crystal & symmetry & case & theory & result \\
\hline
GaPAs (75% As) & P6₃mc & random solid solution & HSE06 & conduction band edge near k = (0.45, 0, 0.33) relative to the VBM 1.84 eV \\
MgW₀.₉Mo₀.₁O₄ & P2/c & random solid solution & HSE06 & conduction band edge near k = (0, 0.34, 0) relative to the VBM 4.67 eV; bandgap to the zone-center conduction band edge 4.77 eV; conduction band edge near k = (0.4, 0.29, 0.11) relative to the VBM 5.03 eV \\
Cu₂ZnSi₀.₈₇₅Sn₀.₁₂₅S₄ & Pmn2₁ & random solid solution & HSE06 & conduction band edge near k = (0, 0, 0.4) relative to the VBM 2.89 eV \\
LiNb₀.₂₅Ta₀.₇₅O₃ & R3c & random solid solution & HSE06 & conduction band edge near k = (0, 0.12, 0.01) relative to the VBM 5.26 eV; Eg to the CB edge at the BZ-boundary k-point (0, 0.5, 1) 5.26 eV; conduction band edge near k = (0.23, 0.38, 1) relative to the VBM 5.30 eV; conduction band edge near k = (0.26, 0.27, 0.64) relative to the VBM 5.38 eV; conduction band edge near k = (0.23, 0.13, 0.13) relative to the VBM 5.50 eV \\
WS1.778Se0.222 & P63/mmc & random alloy & HSE06 & energy gap Eg (VBM → CB at K) 1.69 eV \\
Cu₂ZnGe₀.₇₅Sn₀.₂₅S₄ & I4̄2m & random solid solution & HSE06 & Eg to the CB edge at the BZ-boundary k-point (0.5, 0.5, 0) 1.77 eV \\
MgGe0.75Si0.25As2 & I-42d & random alloy & HSE06 & Eg to the CB edge at the BZ-boundary k-point (0.5, 0.5, 0) 1.92 eV \\
BaY1.5La0.5PdO5 & P4/mbm & random alloy & HSE06 & gaps to the conduction edge at other points (R) 4.01 eV; conduction band edge near k = (0.18, 0.18, 0.42) relative to the VBM 4.07 eV; A-point conduction band edge relative to the VBM 4.11 eV; bandgap to the zone-center conduction band edge 4.28 eV; band gap from the valence band maximum to the conduction band edge at M 4.35 eV \\